DFT results

| formula | symmetry | case | method | density of states within about 0.4 eV of the Fermi level [states/eV per atom] |
|---|---|---|---|---|
| Sr2MgAg | Fm-3m | Cd substituting for Mg, 1 in 8 | TM | 0.832 |